Calculated properties

Formula; Symmetry; System; Method; Remark; Result
monolayer MoS2 with 11.5 H per nm² adsorbed; -; removal of one surface atom as H2S(g), 1.40 nm² surface cell; HSE06//r²SCAN+rVV10; "not checked against measurements; a rebuilt layer, which a real surface needn't reach; an upper bound"; ΔE_removal at the most favorable site found, with any ligands drawn from the surface -1.34 eV
one N atom replacing one O atom in amorphous Ga-Zn oxide (Ga:Zn atomic ratio 1:2); -; parent site O, CN = 4: Ga 1.89 Å, Zn 1.96 Å, Zn 2.01 Å, Zn 2.02 Å, Fermi level: CBM, references: ½N2, ½O2; HISS; "a learned potential made the glass; not checked against measurements, and a related check on crystals missed; a single hole may be bound too weakly; one site in one model"; energy required to form the defect in charge state 0 4.80 eV
hydroxylated α-Al2O3(0001) (15.3 bridging OH/nm²); -; "band of the Al-O stretch of OH bonded to two Al (mixed with the motion of the slab's own bonds; one mode per cell) at the reacting site after the step O-H* + SiMe3Cl → O-SiMe3* + HCl, cell area 1.4 nm²"; PBEsol; "such values missed their lab check in r2SCAN+rVV10; the product may have lower forms; less sure, as it couples to atoms that were held"; harmonic vibrational wavenumber ν̃ 645 cm⁻¹
In3AlAs4; P-43m; Cr replacing In, alloy with an ordered atomic arrangement; DD-RSH-CAM; "spin-orbit coupling matters here, and is left out; less sure for a partly filled d or f shell; this method missed its lab check"; "acceptor ionization energy (0/-) 0.27 eV; trap depth Ec − Et (0/-) 0.88 eV"
gas-phase reaction In(vinyl)Cl2 → InCl2 + vinyl; -; -; a collision-limit estimate on r²SCAN-D4//PBE0-D3(BJ); not checked against measurements; "log10 of an upper bound on the high-pressure rate constant in s⁻¹ at 200 °C -10.1; log10 of an upper bound on the high-pressure rate constant in s⁻¹ at 300 °C -5.0; log10 of an upper bound on the high-pressure rate constant in s⁻¹ at 400 °C -1.4"
Au; Fm-3m; jump of one solute Cr atom into a neighboring Au vacancy, 2.92 Å jump with fractional vector 0, 0.5, 0.5; RPBE + a wind-force scattering model; the same calculation in r2SCAN missed its lab check; K (= Z*w·ρ, j ∥ jump direction, negative along the electron flow) -77 μΩ cm
aqueous [Co(C4H5O6)(H2O)4]⁺; -; "octahedral, quartet, ligand bound by 1 alcohol OH and 1 carboxyl O, protonated at alcohol O, carboxyl O and coordinated alcohol O; ligand, in any protonation state: L-tartrate"; ωB97M-V/SMD//B3LYP-D4 with no outer waters; -; "Co partial atomic charge (IAO) 1.43 e; intrinsic atomic orbital charge on the L-tartrate ligand -0.74 e; mean net charge per inner-sphere water molecule in the intrinsic atomic orbital basis 0.08 e; IAO charge on the most positive H 0.435 e; Co spin population 2.80"
wurtzite aluminium nitride; P6_3mc; Co at an interstitial site; r²SCAN with HSE06 band edges; a lower state may be missing; "zero-phonon line energy E_ZPL for capture of a hole by the defect with charge 0 4.14 eV; relaxation energy E_rel (hole capture, initial charge 0) 1.29 eV; average phonon energy for hole capture in charge state 0 59 meV; lower bound to the Huang-Rhys S factor for hole capture at a centre in charge state 0 22.0; classical hole capture barrier (q = 0) 1.57 eV; full width at half maximum of the emission band at 300 K for hole capture at charge 0 0.72 eV"
bare Ru(0001) surface; -; Zr atom (bonded to 4 N, and to Ru of the surface) of intact adsorbed Zr(NMe2)4, θ = 0.99 nm⁻²; RPBE ΔSCF on r²SCAN+rVV10 geometries; "not checked against measurements; less sure for a transition metal in a compound"; core-level Zr 3d5/2 binding-energy shift (relative to Zr bonded to 4 N in gaseous Zr(NMe2)4, after adding the adsorbate-free surface's work function) -0.38 eV
second transition state for W–O bond cleavage in WO2(OH)-OWO2OH (WO3 cluster model) by HBr in aqueous solution; -; "3 further explicit waters, etchant at 1 mol/L, its parts already together, a path on which the metal first binds the new group; at this point: W-O breaks"; ωB97M-V/SMD//B3LYP-D4; -; "intrinsic atomic orbital partial charge on the central tungsten atom 1.95 e; charge of the departing O atom in the intrinsic atomic orbital basis -0.81 e"
monoclinic hafnium(IV) oxide; -; La replacing Hf complexed with an O vacancy defect, charge -2, spin 1/2, on the O site with 3 Hf at a mean 2.08 Å, about C1 symmetry, nucleus: Hf with 7 O at 2.05 to 2.24 Å, 3.53 Å from the atom with the most spin; PBEsol on HSE06 geometries; -; site spin magnetisation (Voronoi-cell integration) 0.007 electrons
Mn adatom on free-standing 1H-MoSe2 monolayer with a Mo monovacancy; -; adsorption site, 80-atom periodic sheet; HSE06+rVV10 on r²SCAN+rVV10 geometries; -; "HOMO energy referenced to vacuum at the atom-bearing face -5.31 eV; LUMO energy relative to the vacuum level on the atom's side -4.48 eV"
amorphous Ta2O5 with 4.7 OH/nm²; -; "reaction O-[C5H13O2Si]* + Hf(NMe2)4 → O-Hf(NMe2)3* + [C5H13O2Si]NMe2 (Hf(NMe2)4 = tetrakis(dimethylamido)hafnium) at a full inhibitor layer of trimethoxy(propyl)silane (bound by Si(nPr)(OMe)3 + H* → SiC5H13O2* + CH4O; 1.6 per nm²), 1.27 nm² surface unit cell, gas-phase pressure of 10 Pa"; transition-state theory on HSE06-D3(BJ)//r²SCAN+rVV10; "not checked against measurements; an unconfirmed saddle; one patch of a glass that a learned potential made; other bonds change too; the separated products may be too high; the slab has a lower form; with estimated vibrations"; "log10(net TOF / s⁻¹) at 150 °C, without competing reactions -22.6; log10(net TOF / s⁻¹) at 250 °C, without competing reactions -19.6; log10(net TOF / s⁻¹) at 350 °C, without competing reactions -17.5"
the product complex of the gas-phase silylation MoOF4 + SiH4 → MoO(SiH3)F3 + HF; -; singlet; ωB97X-D3(BJ); -; "Mo–F separation for the bond that undergoes scission in the reaction 2.66 Å; MBO of the Mo–F bond that breaks in the reaction 0.20; H–Si separation for the bond that undergoes scission in the reaction 3.98 Å; MBO of the H–Si bond that breaks in the reaction 0.00; distance between the Mo and Si atoms that become bonded in the reaction 2.56 Å; Mayer bond order of the Mo–Si bond formed in the reaction 0.91"
an isolated pair of neutral Mg and Hg atoms; -; lowest electronic state found, head-on collision, by centre-of-mass energy; scalar-relativistic Hartree-Fock; not checked against measurements; "distance of closest approach at 1000 eV 0.561 Å; distance of closest approach at 3000 eV 0.3878 Å"
gas-phase reaction SiMe4 + H2S → SiMe3(SH) + CH4; -; -; CCSD(T)//PBE0-D3(BJ); "not checked against measurements; the barrier from the reactants' complex may be much higher"; enthalpy of activation at 298 K (one step, relative to separated reactants) 223.4 kJ mol⁻¹
β-gallium sesquioxide; C2/m; isotropic average; r²SCAN + Boltzmann transport (3- and 4-phonon and isotope scattering); not checked against measurements; "κph at 300 K for a 20 nm phonon-boundary scattering length 6.16 W/(m K); κph at 300 K for a 100 nm phonon-boundary scattering length 10.2 W/(m K); κph at 300 K for a 1000 nm phonon-boundary scattering length 15.5 W/(m K)"
bare Mo(110); -; reaction SiMe3(NHSiMe3) → SiMe3* + NHSiMe3* (SiMe3(NHSiMe3) = hexamethyldisilazane), 1.12 nm² cell, gas at 10 Pa; transition-state theory on r²SCAN+rVV10; "this method missed its lab check on sticking probabilities; from a constrained structure, not a true saddle; with estimated vibrations"; "Arrhenius activation energy of the surface reaction starting from the adsorbed state at 250 °C 0.10 eV; log₁₀ of the Arrhenius prefactor for the surface reaction starting from the adsorbed state, in s⁻¹, at 250 °C 13.5; common logarithm of the forward reaction rate coefficient (per second, from the adsorbed state) at 250 °C 12.6; log10 of the reverse rate constant in s⁻¹ at 250 °C -1.1; base-10 logarithm of the per-site forward rate in s⁻¹ at 250 °C, assuming no reverse reaction 4.3"
monocation [Cu(CHN4)(H2O)4]⁺ in water solution; -; "square pyramidal, doublet, ligand bound by 1 ring N; ligand, in any protonation state: tetrazolate"; B3LYP-D4/C-PCM with no outer waters; -; "bond length r(O-H) at the H bearing the most positive charge 0.973 Å; zero-point energy 357.3 kJ mol⁻¹; coordination number of Cu 5"
Br-loss channel forming InHBr⁻ in DEA to gaseous InHBr2; -; -; CCSD(T)//ωB97X-D3(BJ); not checked against measurements; 0 K thermochemical limit for the reaction 1.10 eV
amorphous InGaZnO4 of low density (5.24 g/cm³); -; "Ga atom (bonded to 4 O; 2.89 Å from the defect) at an O vacancy holding one H (charge +1; as H on metal; the missing O was bonded to 1 In, 1 Ga and 1 Zn; nearest metals Zn at 1.9 Å, In at 2.2 Å, Zn at 2.7 Å, Ga at 2.9 Å and In at 3.2 Å)"; LAK on r²SCAN geometries; "such values missed their lab check; a learned potential made the glass"; ⁷¹Ga quadrupolar coupling constant C_Q 26.7 MHz
N vacancy near the pseudomorphic Al0.25Ga0.75N/GaN(0001) interface; -; Al0.25Ga0.75N side of interface 1, which is the Ga-polar (0001) face of GaN, 3.5 Å in, 1 Al + 3 Ga nearest neighbours; HSE06; "one site in one model; this method missed its lab check"; a_iso (69Ga, atom with the most spin, q = 0) 1438.6 MHz
the reaction SiHCl2* → SiHCl* + Cl* on Si-terminated CoSi2(111); -; -; RPBE//rev-vdW-DF2; not checked against measurements; surface reaction energy ΔE, each adsorbate in its own cell 0.02 eV
HfI4···C6H5OH reactant complex on the gas-phase pathway to Hf(OC6H5)I3 + HI; -; "singlet; second reactant: a molecular model of a phenolic hydroxyl; surface modeled: an oxidised carbon mask, or a resist"; PBE0-D3(BJ)//ωB97X-D3(BJ); not checked against measurements; relative enthalpy at 298 K (vs. separated reactants) -50.1 kJ mol⁻¹